DFT results

manganese chromium oxide Mn2CrO4 (C2/c), temperature: 300 K | r2SCAN+U | median free path ℓ of the phonons that carry heat 92 nm | κ-weighted median phonon speed 3.5 km s⁻¹ | median heat-carrier lifetime 22 ps
Ba2Nb5O9 (P4/mmm), at 300 K | r²SCAN | median free path ℓ of the phonons that carry heat 24 nm | κ-weighted median phonon speed 3.1 km s⁻¹ | median heat-carrier lifetime 9.4 ps
copper ruthenium oxide Cu2Ru3O8 (C2/m) | r²SCAN | average on-site force constant of Cu 144 N/m | average on-site force constant of Ru 492 N/m | average on-site force constant of O 215 N/m
stannite ZnCu2SiTe4, hole-type charge carriers | HSE06 + SOC | maximum S²σ/τ at room temperature 5.1 ×10¹⁰ W/(m K² s) | maximum S²σ/τ at 600 K 17 ×10¹⁰ W/(m K² s) | maximum S²σ/τ at 900 K 37 ×10¹⁰ W/(m K² s)
yttrium bismuth iron oxide YBiFe2O6 (R3) | r2SCAN+U and HSE06 | C15 -1.0 GPa
Y2SiP4O15 (P21212) | r²SCAN | ε_s 6.1
Sr2Bi2O5 (P21/m) | r²SCAN | isochoric specific heat capacity (298 K) 0.285 J/(g K)
Ca5Ge2N6 (C2/c), hole-type charge carriers | r2SCAN + SOC | Seebeck coefficient at 600 K and a carrier concentration of 1e+18 cm⁻³ 698 uV/K | Seebeck coefficient at 600 K and a carrier concentration of 1e+19 cm⁻³ 500 uV/K | Seebeck coefficient at 600 K and a carrier concentration of 1e+20 cm⁻³ 303 uV/K | Seebeck coefficient at 600 K and a carrier concentration of 1e+21 cm⁻³ 120 uV/K
Mg2Ba2As2O (C2/m), conduction electrons | HSE06 + SOC | Seebeck coefficient at 900 K and a carrier concentration of 1e+18 cm⁻³ -527 uV/K | Seebeck coefficient at 900 K and a carrier concentration of 1e+19 cm⁻³ -331 uV/K | Seebeck coefficient at 900 K and a carrier concentration of 1e+20 cm⁻³ -156 uV/K
AgOF (P-1) | r²SCAN (remark: without LO-TO splitting) | ω_max(Γ) 1410 cm-1
double perovskite OsLa2NaO6, temperature: 300 K | r²SCAN | lattice contribution to the thermal conductivity along a within one grain of size 100 nm 2.3 W/m-K | b-axis lattice thermal conductivity of a single 100 nm grain 2.1 W/m-K | κ_L along c in a single 100 nm grain 2.2 W/m-K
barium iron rhodium oxide Ba3FeRhO6 (R-3c) | r2SCAN+U | one-dimensional r.m.s. amplitude of vibration of barium atoms at 298 K 0.079 Å | one-dimensional r.m.s. amplitude of vibration of iron atoms at 298 K 0.070 Å | one-dimensional r.m.s. amplitude of vibration of rhodium atoms at 298 K 0.060 Å | one-dimensional r.m.s. amplitude of vibration of oxygen atoms at 298 K 0.086 Å